DFT results

Ba2PO3N in Pnma was studied in r2SCAN shifted to the HSE06 gap, where its refractive index at long wavelengths equals 1.88, its electronic permittivity equals 3.54, its refractive index at 589 nm equals 1.91, its birefringence at long wavelengths equals 0.015, its birefringence at 589 nm equals 0.016 and its Abbe number equals 42.

AcNiRuO6 in P312 was studied in r2SCAN+U shifted to the HSE06 gap, where its refractive index at long wavelengths equals 2.54, its electronic permittivity equals 6.43, its refractive index at 589 nm equals 2.87, its birefringence at long wavelengths equals 0.155, its birefringence at 589 nm equals 0.168 and its onset of direct absorption at 1 per μm equals 2.26 eV.

PrSc3S6 in P2_1/m was studied in r2SCAN shifted to the HSE06 gap, where its refractive index at long wavelengths equals 2.71, its electronic permittivity equals 7.35, its refractive index at 589 nm equals 3.02, its birefringence at long wavelengths equals 0.042, its birefringence at 589 nm equals 0.102 and its onset of direct absorption at 1 per μm equals 2.12 eV.

YH2Br in R-3m was studied in r2SCAN+rVV10 shifted to the HSE06 gap, where its refractive index at long wavelengths equals 2.24, its electronic permittivity equals 5.02, its refractive index at 589 nm equals 2.39, its birefringence at long wavelengths equals 0.145, its birefringence at 589 nm equals 0.243 and its onset of direct absorption at 1 per μm equals 2.70 eV.

K3MoO4 in Pmn2_1 was studied in r2SCAN+U shifted to the HSE06 gap, where its refractive index at long wavelengths equals 1.72, its electronic permittivity equals 2.96, its refractive index at 589 nm equals 1.80, its birefringence at long wavelengths equals 0.022, its birefringence at 589 nm equals 0.020 and its onset of direct absorption at 1 per μm equals 2.20 eV.

K2TaF6 in P42/mnm was studied in r2SCAN shifted to the HSE06 gap, where its refractive index at long wavelengths equals 1.40, its electronic permittivity equals 1.96, its refractive index at 589 nm equals 1.42, its birefringence at long wavelengths equals 0.014, its birefringence at 589 nm equals 0.025 and its onset of direct absorption at 1 per μm equals 6.66 eV.

Within r2SCAN+rVV10 shifted to the HSE06 gap, CuAlAt4 in I-4 is found to have a refractive index at long wavelengths of 2.29, an electronic permittivity of 5.22, a refractive index at 589 nm of 2.43, a birefringence at long wavelengths of 0.018, a birefringence at 589 nm of 0.036 and an onset of direct absorption at 1 per μm of 2.65 eV.

Sr2FeSbO6 in I4/m was studied in r2SCAN+U shifted to the HSE06 gap, where its refractive index at long wavelengths equals 2.02, its electronic permittivity equals 4.08, its refractive index at 589 nm equals 2.08, its birefringence at long wavelengths equals 0.019, its birefringence at 589 nm equals 0.022 and its Abbe number equals 22.

manganese thiogallate in Pm was studied in r2SCAN shifted to the HSE06 gap, where its refractive index at long wavelengths equals 2.34, its electronic permittivity equals 5.46, its refractive index at 589 nm equals 2.46, its birefringence at long wavelengths equals 0.040, its birefringence at 589 nm equals 0.035 and its onset of direct absorption at 1 per μm equals 3.12 eV.

PbNbF6 in C2/m was studied in r2SCAN shifted to the HSE06 gap, where its refractive index at long wavelengths equals 1.55, its electronic permittivity equals 2.39, its refractive index at 589 nm equals 1.60, its birefringence at long wavelengths equals 0.019, its birefringence at 589 nm equals 0.046 and its onset of direct absorption at 1 per μm equals 2.32 eV.

TlGaTeO6 in P-31c was studied in r2SCAN shifted to the HSE06 gap, where its refractive index at long wavelengths equals 2.10, its electronic permittivity equals 4.39, its refractive index at 589 nm equals 2.20, its birefringence at long wavelengths equals 0.006, its birefringence at 589 nm equals 0.042 and its onset of direct absorption at 1 per μm equals 2.40 eV.

C2H2N8O3Pb in C2/c was studied in r2SCAN+rVV10 shifted to the HSE06 gap, where its refractive index at long wavelengths equals 1.97, its electronic permittivity equals 3.88, its refractive index at 589 nm equals 2.03, its birefringence at long wavelengths equals 0.423, its birefringence at 589 nm equals 0.478 and its Abbe number equals 22.

Within r2SCAN+rVV10 shifted to the HSE06 gap, C10H16BrN2S4Sb in P-1 is found to have a refractive index at long wavelengths of 1.98, an electronic permittivity of 3.93, a refractive index at 589 nm of 2.07, a birefringence at long wavelengths of 0.180, a birefringence at 589 nm of 0.217 and a Abbe number of 15.

MgIn4S7 in P-3m1 was studied in r2SCAN+rVV10 shifted to the HSE06 gap, where its refractive index at long wavelengths equals 2.61, its electronic permittivity equals 6.84, its refractive index at 589 nm equals 2.92, its birefringence at long wavelengths equals 0.011, its birefringence at 589 nm equals 0.180 and its onset of direct absorption at 1 per μm equals 2.12 eV.

Sr2CaTi3O9 in Pm was studied in r2SCAN shifted to the HSE06 gap, where its refractive index at long wavelengths equals 2.21, its electronic permittivity equals 4.86, its refractive index at 589 nm equals 2.29, its birefringence at long wavelengths equals 0.023, its birefringence at 589 nm equals 0.027 and its Abbe number equals 20.

Within r2SCAN+rVV10 shifted to the HSE06 gap, FrCuPaSe3 in Cmcm is found to have a refractive index at long wavelengths of 2.32, an electronic permittivity of 5.38, a refractive index at 589 nm of 2.46, a birefringence at long wavelengths of 0.203, a birefringence at 589 nm of 0.291 and an onset of direct absorption at 1 per μm of 2.33 eV.

K3CuPd2F9 in C2/m was studied in r2SCAN shifted to the HSE06 gap, where its refractive index at long wavelengths equals 1.82, its electronic permittivity equals 3.33, its refractive index at 589 nm equals 1.94, its birefringence at long wavelengths equals 0.066, its birefringence at 589 nm equals 0.068 and its Abbe number equals 7.8.

Ba2MnP2 in Ibam was studied in r2SCAN+rVV10 shifted to the HSE06 gap, where its refractive index at long wavelengths equals 2.99, its electronic permittivity equals 8.95, its refractive index at 589 nm equals 3.46, its birefringence at long wavelengths equals 0.271, its birefringence at 589 nm equals 0.985 and its onset of direct absorption at 1 per μm equals 1.46 eV.

Rb3Pm2AcSe6 in C2/m was studied in r2SCAN+rVV10 shifted to the HSE06 gap, where its refractive index at long wavelengths equals 2.23, its electronic permittivity equals 4.98, its refractive index at 589 nm equals 2.37, its birefringence at long wavelengths equals 0.109, its birefringence at 589 nm equals 0.148 and its Abbe number equals 11.

RbPbI2F in P4/mmm was studied in r2SCAN+rVV10 shifted to the HSE06 gap, where its refractive index at long wavelengths equals 2.14, its electronic permittivity equals 4.57, its refractive index at 589 nm equals 2.47, its birefringence at long wavelengths equals 0.492, its birefringence at 589 nm equals 0.879 and its onset of direct absorption at 1 per μm equals 2.14 eV.

Within r2SCAN shifted to the HSE06 gap, Gd(SeO3)Cl in Pnma is found to have a refractive index at long wavelengths of 1.78, an electronic permittivity of 3.15, a refractive index at 589 nm of 1.80, a birefringence at long wavelengths of 0.090, a birefringence at 589 nm of 0.097 and a Abbe number of 45.

Within r2SCAN+rVV10 shifted to the HSE06 gap, Rb2PdSe16 in P-4b2 is found to have a refractive index at long wavelengths of 2.94, an electronic permittivity of 8.64, a refractive index at 589 nm of 3.78, a birefringence at long wavelengths of 0.373, a birefringence at 589 nm of 0.059 and an onset of direct absorption at 1 per μm of 1.86 eV.

Mg4GeS6 in Cc was studied in r2SCAN shifted to the HSE06 gap, where its refractive index at long wavelengths equals 2.11, its electronic permittivity equals 4.45, its refractive index at 589 nm equals 2.18, its birefringence at long wavelengths equals 0.023, its birefringence at 589 nm equals 0.026 and its Abbe number equals 23.

Within r2SCAN shifted to the HSE06 gap, NaIrCdH6 in F-43m is found to have a refractive index at long wavelengths of 2.13, an electronic permittivity of 4.53, a refractive index at 589 nm of 2.18, a Abbe number of 29, an onset of direct absorption at 1 per μm of 5.41 eV and a calculated onset above band gap of 0.80 eV.

Cs2NbCl4F2 in C2/m was studied in r2SCAN+rVV10 shifted to the HSE06 gap, where its refractive index at long wavelengths equals 1.68, its electronic permittivity equals 2.83, its refractive index at 589 nm equals 1.71, its birefringence at long wavelengths equals 0.074, its birefringence at 589 nm equals 0.088 and its onset of direct absorption at 1 per μm equals 3.18 eV.

SrYPuO6 in P-31c was studied in r2SCAN shifted to the HSE06 gap, where its refractive index at long wavelengths equals 2.06, its electronic permittivity equals 4.25, its refractive index at 589 nm equals 2.15, its birefringence at long wavelengths equals 0.162, its birefringence at 589 nm equals 0.184 and its Abbe number equals 14.

Within r2SCAN shifted to the HSE06 gap with spin–orbit coupling, Bi2Ge2S5 in P-3m1 is found to have a refractive index at long wavelengths of 4.51, an electronic permittivity of 20.4, a refractive index at 589 nm of 4.62, a birefringence at long wavelengths of 0.325, a birefringence at 589 nm of 0.206 and an onset of direct absorption at 1 per μm of 0.80 eV.

Within r2SCAN+rVV10 shifted to the HSE06 gap, sodium tetraiodoaluminate in Pnma is found to have a refractive index at long wavelengths of 1.92, an electronic permittivity of 3.68, a refractive index at 589 nm of 1.97, a birefringence at long wavelengths of 0.011, a birefringence at 589 nm of 0.011 and a Abbe number of 24.

GdY7O12 in I2_12_12_1 was studied in r2SCAN shifted to the HSE06 gap, where its refractive index at long wavelengths equals 1.89, its electronic permittivity equals 3.59, its refractive index at 589 nm equals 1.92, its birefringence at long wavelengths equals 0.000, its birefringence at 589 nm equals 0.000 and its Abbe number equals 44.

Within r2SCAN shifted to the HSE06 gap, silver zinc phosphate in I-4 is found to have a refractive index at long wavelengths of 1.67, an electronic permittivity of 2.78, a refractive index at 589 nm of 1.68, a birefringence at long wavelengths of 0.013, a birefringence at 589 nm of 0.014 and a Abbe number of 53.

Within r2SCAN shifted to the HSE06 gap, ordered Cd0.5Zn0.5S in R3m is found to have a refractive index at long wavelengths of 2.30, an electronic permittivity of 5.28, a refractive index at 589 nm of 2.43, a birefringence at long wavelengths of 0.034, a birefringence at 589 nm of 0.034 and an onset of direct absorption at 1 per μm of 2.48 eV.

C12H10N2O4SZn in C2/c was studied in r2SCAN+rVV10 shifted to the HSE06 gap, where its refractive index at long wavelengths equals 1.88, its electronic permittivity equals 3.54, its refractive index at 589 nm equals 2.01, its birefringence at long wavelengths equals 0.386, its birefringence at 589 nm equals 0.541 and its Abbe number equals 7.1.